First-principles data

Q: What does r2SCAN+rVV10 give for non-crystalline Si0.62H0.24N0.07O0.07 (2.115 g/cc) (remark: a learned potential made the glass; the alloy has partly unmixed)?
A: The minimum thermal conductivity at room temperature (Cahill-Pohl model) is 1.1 W/m·K, the high-temperature amorphous limit of thermal conductivity (Cahill–Pohl) is 1.3 W/m·K, the compressional wave velocity is 6.61 km/s and the vT is 3.84 km/s.

Q: What does r2SCAN+rVV10 give for amorphous Nb66Ta13Zn8Te13 oxide (remark: a learned potential made the glass)?
A: The harmonic vibrational heat capacity per unit mass at 500 K is 0.508 kJ/(kg K) and the harmonic vibrational heat capacity per unit mass at 600 K is 0.526 kJ/(kg K).